Simulation summary

Hf2SSe2Te (P3m1), neutral Se-on-Te antisite (Se_Te), 24-atom cell, from the pure elements / PET-OMat-S (machine-learned potential) (remark: doubtful: it includes the strain energy of another functional's geometry) / formation energy: -0.86 eV
Al2SeS (P-6m2), neutral S-on-Al antisite (next to 1 Al and 3 Se), 72-atom cell, from the pure elements / PBE+D3 (remark: doubtful: it includes the strain energy of another functional's geometry) / formation energy: 2.26 eV
smithsonite (zinc carbonate), neutral Zn vacancy (V_Zn), 40-atom cell, from the pure elements / DFT (PBEsol) / formation energy: 5.39 eV
TaSi3C4 (Cm), neutral C vacancy (V_C) (site 3 of 4), 24-atom cell, from the pure elements / DFT (r2SCAN) / formation energy: -1.10 eV
ordered Ge0.1Si0.9 (Cm), neutral Si vacancy (V_Si) (site 7 of 9), 30-atom cell, Si-rich / SevenNet-l3i5 (machine-learned potential) / formation energy: 2.16 eV
ordered Ge0.25Si0.75 (Amm2), neutral Si vacancy (V_Si) (next to 1 Ge and 3 Si), under +0.75% of biaxial strain in the (11-20) plane, 32-atom cell, Si-rich / DFT (PBE) (remark: doubtful: it includes the strain energy of another functional's geometry) / formation energy: 2.43 eV
hexagonal perovskite rubidium nickel chloride, neutral Rb vacancy (V_Rb), 30-atom cell, from the pure elements / DFT (r2SCAN) (remark: doubtful: it includes the strain energy of another functional's geometry) / formation energy: 5.17 eV
AgGaSn2O6 (R3), neutral Sn interstitial (Sn_i), 40-atom cell, from the pure elements / DFT (r2SCAN) (remark: doubtful: it includes the strain energy of another functional's geometry) / formation energy: 3.20 eV
TaWS2Se2 (P-6m2), neutral W vacancy (V_W), 24-atom cell, from the pure elements / PBE+D3(BJ) / formation energy: 6.04 eV
SnGeSi4N8 (Pm), neutral N vacancy (V_N) (site 1 of 8), 28-atom cell, from the pure elements / MACE-MPA-0+D3(BJ) (machine-learned potential) / formation energy: 2.02 eV
Ru3Rh2NiAl6 (C2/m), neutral Al-on-Ru antisite (Al_Ru) (8-fold site), 24-atom cell, from the pure elements / PET-OMAD-S (machine-learned potential) / formation energy: 1.18 eV
Ba2LaCu2TaO8 (P4/mmm), neutral Ba vacancy (V_Ba), 28-atom cell, from the pure elements / PET-OMAD-S (machine-learned potential) / formation energy: 7.55 eV
Ba2YInTe5 (P2_1), neutral Te-on-In antisite (Te_In), 36-atom cell, from the pure elements / DFT (r2SCAN) / formation energy: 2.48 eV
Ge3Si2 (R-3m), neutral Ge vacancy (next to 4 Si), 30-atom cell, Ge-rich / PET-OMat-S (machine-learned potential) / formation energy: 3.44 eV
fcc platinum, neutral monovacancy (V_Pt), 27-atom cell, from the pure elements / WC (remark: doubtful: it includes the strain energy of another functional's geometry) / formation energy: 0.98 eV [lab value: Pt (fcc, Fm-3m): vacancy formation energy = 1.51 eV (monovacancy, quenching)]
MgCd3Zn2Te6 (P3m1), neutral Te vacancy (V_Te) (site 6 of 6), 36-atom cell, from the pure elements / PBE+D3 (remark: doubtful: it includes the strain energy of another functional's geometry) / formation energy: 2.52 eV
Hf2Sn2S7Te (Cm), neutral Te interstitial, 24-atom cell, from the pure elements / PET-OMat-S (machine-learned potential) / formation energy: 0.78 eV
ordered Hf0.25Zr0.75O2 (I-42m), neutral Zr vacancy (V_Zr) (8-fold site), 24-atom cell, from the pure elements / DFT (PBEsol) / formation energy: 16.88 eV
antiferrodistortive strontium titanate, neutral Ti vacancy (V_Ti), 40-atom cell, from the pure elements / SevenNet-0 (machine-learned potential) / formation energy: 14.17 eV
rhombohedral chromium(III) chloride (R-3), neutral Cl vacancy (V_Cl), 32-atom cell, Cr-rich / r2SCAN+rVV10 (remark: doubtful: it includes the strain energy of another functional's geometry) / formation energy: 1.05 eV
InGa5As6 (Pmm2), neutral As interstitial (As_i), 24-atom cell, from the pure elements / PBE+D3 (remark: doubtful: it includes the strain energy of another functional's geometry) / formation energy: 3.14 eV
CoPt3Ge2Si2 (Pm), neutral Pt-on-Co antisite (Pt_Co), 32-atom cell, from the pure elements / DFT (PBE) (remark: doubtful: it includes the strain energy of another functional's geometry) / formation energy: 0.16 eV
Zr2In3Al3 (P-4m2), neutral Al vacancy (next to 4 Al, 4 In and 4 Zr), 32-atom cell, from the pure elements / DFT (PBE) / formation energy: 0.22 eV
ordered Sc0.5Al0.5N (P4/mmm), neutral Al vacancy (V_Al), 64-atom cell, from the pure elements / DFT (LDA) (remark: doubtful: it includes the strain energy of another functional's geometry) / formation energy: 5.69 eV
B1 lithium bromide, neutral Br vacancy (V_Br), 54-atom cell, Br-rich / PET-OMat-S (machine-learned potential) / formation energy: 3.10 eV
GaAlPSb (R3m), neutral Ga vacancy (V_Ga), under -2.25% of biaxial strain in the (0001) plane (on the ordered crystal's own axes), 28-atom cell, from the pure elements / PET-MAD-S 1.6 (machine-learned potential) / formation energy: 2.73 eV
Y2ScAlO6 (P-6m2), neutral O vacancy (V_O) (next to 3 Sc), 30-atom cell, from the pure elements / DFT (LDA) (remark: doubtful: it includes the strain energy of another functional's geometry) / formation energy: 6.84 eV
Ti4InAlC2 (P-6m2), neutral Ti-on-In antisite (Ti_In), under -1.5% of biaxial strain in the (0001) plane, 32-atom cell, from the pure elements / PET-OMAD-S (machine-learned potential) / formation energy: 0.74 eV
KBe2BO3F2 (R32), neutral Be vacancy (V_Be), 36-atom cell, from the pure elements / DFT (PBEsol) / formation energy: 9.27 eV
Mg3ZnN (R-3m), neutral C interstitial, 40-atom cell, from the pure elements / PET-OMAD-S (machine-learned potential) / formation energy: 1.88 eV
GaAl3PAs3 (Pm), neutral As vacancy (V_As) (next to 3 Al and 1 Ga), 32-atom cell, from the pure elements / PBEsol+D3(BJ) (remark: doubtful: it includes the strain energy of another functional's geometry) / formation energy: 3.74 eV
Li2ZrRh4Bi (R-3m), neutral Li-on-Rh antisite (Li_Rh) (14-fold site), 32-atom cell, from the pure elements / DFT (PBEsol) (remark: doubtful: it includes the strain energy of another functional's geometry) / formation energy: 0.20 eV